DFT results

| compound | symmetry | system | measured | method | remark | result |
|---|---|---|---|---|---|---|
| hexagonal YRu$_{3}$Si$_{2}$ | P6/mmm | - | - | DFT-LDA | - | volume per atom 15.5 Å^3/atom |
| BaCaMg4P4 | P2/m | - | - | DFT (PBEsol) | - | m$_{h}$* (harmonic average over directions) 0.343 m_0 |
| trigonal MgZn$_{2}$S$_{2}$Se | P3m1 | - | - | PET-MAD-S 1.6 (machine-learned potential) | - | lowest zone-center optical phonon frequency (negative if imaginary) 56.17 cm⁻¹ |
| tetragonal Pb$_{2}$FeN$_{2}$ | I4/mmm | - | - | DFT (PBEsol) | - | net magnetic moment μ 0.64 Bohr magnetons per atom |
| trigonal CaMg$_{2}$Bi$_{2}$ | P$\bar{3}$m1 | +1% [1$\bar{1}$00] uniaxial strain, lateral dimensions fixed | - | PET-OMat-S (machine-learned potential) | without LO-TO splitting | highest optical phonon frequency at Γ 222 cm⁻¹ |
| orthorhombic PdNiSi$_{2}$ | Pmc2$_{1}$ | - | - | DFT (PBE) | - | lattice parameter a 3.396 Å; b lattice parameter 5.931 Å; cell length c 5.411 Å; ρ 6.742 g cm⁻³; mean NN distance 2.349 Å |
| WMoO6 | Cmmm | - | - | AM05 | doubtful: it includes the strain energy of another functional's geometry | formation energy per atom -2.01 eV atom⁻¹ |
| rhombohedral ordered Si$_{0.5}$Ge$_{0.5}$ | R$\bar{3}$m | - | - | GFN1-xTB (tight binding) | - | second-order elastic constant C$_{44}$ 35.96 GPa |
| ZnCuMn4O8 | F-43m | - | - | DFT (PBEsol) | - | density of states N(E) averaged over approximately E$_{F}$ ± 0.4 eV 0.468 states/eV per atom; spin polarization ratio near the Fermi energy -86.50 %; max. atomic spin moment m$_{s}$ 2.154 μ_B |
| BaB6 | Pm-3m | - | a = 4.268 Å (cubic hexaboride), density 4.35 g/cm³ (theoretical density) | DFT (PBEsol) | - | lattice parameter a 4.242 Å; ρ 4.398 g cm⁻³; mean NN distance 1.933 Å; d$_{min}$(B–first shell) 1.734 Å; longest B bond length in the first coordination shell 1.773 Å |
| tetragonal LiBrF | I4/mmm | - | - | DFT-LDA | - | ρ 3.647 g cm⁻³; mean NN distance 1.971 Å; lattice parameter a 3.286 Å; cell length c 17.86 Å; ⟨d⟩ from the Li site to its 5 NNs 2.220 Å |
| trigonal Sn$_{2}$Si$_{4}$C$_{5}$Ge | P3m1 | (0001) biaxial strain, ε$_{∥}$ = +3%, ε$_{⊥}$ = 0 | - | PET-OMat-S (machine-learned potential) | - | E(ε) − E(0) 23.86 meV atom⁻¹; mean in-plane stress σ$_{∥}$ (positive = tensile) 8.544 GPa |
| Mg4Zn3O7 | R-3m | +1.5% uniaxial strain along [1-100] | - | r2SCAN meta-GGA | - | electron band mass 0.38 m_0 |
| tetragonal PbSnO$_{2}$S | P4/mmm | - | - | r2SCAN meta-GGA | - | volume per atom 16.9 Å^3/atom |
| tetragonal NbZr$_{3}$O$_{8}$ | P$\bar{4}$m2 | pressurized to 1.5 GPa | - | DFT (PBEsol) | doubtful | density of states N(E) averaged over approximately E$_{F}$ ± 0.4 eV 0.254 states/eV per atom |
| MoNbSe4 | Cmmm | - | - | vdW-DF | - | density of states N(E) averaged over approximately E$_{F}$ ± 0.2 eV 0.786 states/eV per atom |